DFT results

r²SCAN gives PaOs4B4 in P42/n (species: Pa) an energy to give off solid Pa of 1.71 eV per Pa atom and a mass of protactinium liberated in step 1 relative to initial sample mass of 22.3 %.